Y$_2$ZrIr$_3$ (P$\bar{3}$m1) by r2SCAN+SOC => atomic volume 19.3 Å³/atom
Zr$_2$WIn (P4/mmm) by HISS => atomic volume 20.4 Å³/atom